Computed values

According to r²SCAN, Sc6Fe [Pnma] has a states at the Fermi level of 0.77 per eV per atom. At the r²SCAN level, CaNiSn4 [Cmcm] shows a formation energy of -0.28 eV/atom.